Calculated properties

An O atom (of a hydroxyl; neighbours Ga at 1.97 Å (which has 5 O), In at 2.22 Å (6 O), In at 2.48 Å (6 O); H at 0.978 Å; 0.98 Å from the defect) at an O vacancy holding two H (charge +2; as one H on metal and a hydroxyl; the missing O was bonded to 2 In and 2 Zn; nearest metals Zn at 1.7 Å, Zn at 1.9 Å, In at 2.9 Å, In at 3.4 Å and Ga at 3.5 Å) in amorphous InGaZnO4 (cooled at 270 K/ps) was studied in LAK ΔSCF on r2SCAN geometries (remark: a learned potential made the glass; includes a lasting rearrangement of the glass; without the cell's charged background, about 0.2 eV higher per unit of positive charge), where its O 1s XPS binding energy shift vs. the mean over O atoms in the defect-free film equals 1.62 eV.